Simulation summary

Task: estimate the r²SCAN+rVV10 result for SbH₃-adsorbed hydroxylated α-Al₂O₃ (0001) surface, 15.3 bridging OH groups/nm² (not dissociated, surface concentration 0.73E14 cm-2).
Answer: minimum nonbonded Sb(ads)···O(surf) distance 2.96 Å and maximum adsorption-induced Sb–H bond length change 0.019 Å